Calculated properties

BaSr4Ca8 (C2/m, #12), (110) face, 10.3 Å film by DFT (PBEsol) → density of states within about 0.2 eV of the Fermi level 1.453 states/eV per atom
AuGa (Pnma, #62), (110) face, 4.7 Å film by DFT-LDA → density of states within about 0.2 eV of the Fermi level 0.383 states/eV per atom
TiNi2 (P6_3/mmc, #194), (10-10) face, 4.1 Å film by r²SCAN+rVV10 → density of states within about 0.2 eV of the Fermi level 1.331 states/eV per atom
Ti2TaIr, (110) film, about 9 Å thick by DFT-LDA → density of states within about 0.2 eV of the Fermi level 0.990 states/eV per atom